formula	case	method	first adiabatic ionization energy [eV]
gaseous AlMeCl	name: chloro(methyl)aluminium	PBE0-D3(BJ)//ωB97X-D3(BJ)	7.02